DFT results

zinc-blende ZnS (F-43m, cubic), O replacing S (O$_{S}$), 1 out of 16 / PBEsol+D3 / calculated widest band gap in the vicinity of the Fermi level 1.972 eV / calculated ε(lowest unoccupied) − ε(highest occupied) 1.972 eV; vs expt.: undoped ZnS (zinc blende, F-43m): band gap = 3.68 eV (direct, bulk)
Zr$_2$GeSiO$_8$ (Cmm2, orthorhombic), neutral missing O atom (v$_{O}$) (site 3 of 4), 24-atom supercell, elemental reference states / LDA (remark: doubtful: it includes the strain energy of another functional's geometry) / energy of formation 5.01 eV
Y4AsO4Cl (P2/m) / r2SCAN / formation energy from the elements -3.33 eV per atom
NaZnP(1 0 0) (P4/nmm, tetragonal), 6.0-Å-thick slab / HSEsol / CBM depth below vacuum 3.18 eV
GaAlPSb(11-20) (R3m, rhombohedral), 8.3-Å-thick slab / PBE / calculated band gap 0.99 eV
Ir2SbAsS2 (P21), (001) surface, 17.7 Å film / PBE / CBM depth below vacuum 4.49 eV
Li$_4$SSe (R-3m, rhombohedral), P replacing S (P$_{S}$), 1 out of 4 / r2SCAN / total spin magnetic moment of the cell 1 μB / max. atomic spin moment m$_s$ 0.254 μB
SnC (P63mc), (10-10) surface, 6.2 Å film, hydrogen-capped / vdW-DF-C09 (remark: doubtful: it includes the strain energy of another functional's geometry) / surface energy γ relative to the bulk crystal and gas-phase H$_2$ -0.048 J m⁻²
ZrTiSi$_2$ (Pmn2$_1$, orthorhombic), neutral Zr self-interstitial (Zr$_{i}$), 32-atom supercell / PBEsol / density of states N(E) averaged over approximately E$_F$ ± 0.4 eV 0.395 states/eV per atom
HgGeSe$_2$(1 0 0) (Pmn2$_1$, orthorhombic), 7.8-Å-thick slab / HSE06 (remark: doubtful) / calculated band gap 1.01 eV
InGa$_4$AlSb$_6$ (Pm, monoclinic) / MS2 / calculated band gap 0.42 eV
Ge$_2$SiC (R3m, rhombohedral) / LDA / density of states N(E) averaged over approximately E$_F$ ± 0.4 eV 0.134 states/eV per atom